Computed values

Calculations on AuNiSb in F-43m with HSE06 yield a min. optical phonon freq. at Γ (imag. as negative) of 114.5 cm⁻¹. Calculations on CoIn2 in I4/mcm with HSE06 (remark: doubtful) yield a min. optical phonon freq. at Γ (imag. as negative) of 17.71 cm⁻¹. Calculations on Y2ScRh3Ni3In3 in Imm2 (+1% (010) biaxial strain) with r²SCAN yield a min. optical phonon freq. at Γ (imag. as negative) of 53.36 cm⁻¹. Calculations on ordered AlAs0.2Sb0.8 in R3m (6 GPa) with HSEsol yield a min. optical phonon freq. at Γ (imag. as negative) of 36.52 cm⁻¹. Calculations on H4SnNCl3 in R3 (4.5 GPa) with LDA yield a min. optical phonon freq. at Γ (imag. as negative) of 43.04 cm⁻¹. Calculations on BaLu2O4 in Cmcm with r²SCAN yield a min. optical phonon freq. at Γ (imag. as negative) of 47.04 cm⁻¹. With r²SCAN, we obtain for Hf2N (dihafnium nitride) in I41/amd a min. optical phonon freq. at Γ (imag. as negative) of 117.0 cm⁻¹. Calculations on Pb3HgSe2Te2 in R3m with PET-MAD-S 1.6 (machine-learned potential) yield a min. optical phonon freq. at Γ (imag. as negative) of 28.64 cm⁻¹. Calculations on LaTaN2S in P4mm with r²SCAN yield a min. optical phonon freq. at Γ (imag. as negative) of 104.3 cm⁻¹, a mean κ_lat (T = 300 K) of 14.29 W m-1 K-1, a lattice contribution to the thermal conductivity normal to the c axis at 300 K of 18.09 W m-1 K-1, a c-axis κ_lat at 300 K of 6.671 W m-1 K-1 and an isotopically pure lattice thermal conductivity κ_pure at 300 K, averaged over x, y and z of 14.32 W m-1 K-1. Calculations on Sn2Si2CGe3 in Pmm2 with PET-OMat-S (machine-learned potential) yield a min. optical phonon freq. at Γ (imag. as negative) of 48.57 cm⁻¹. Calculations on ordered Mg0.4Zn0.6Se0.8Te0.2 in R3m with r²SCAN yield a min. optical phonon freq. at Γ (imag. as negative) of 29.21 cm⁻¹. Calculations on MgSnCl6 in R-3 with r²SCAN yield a min. optical phonon freq. at Γ (imag. as negative) of 95.18 cm⁻¹.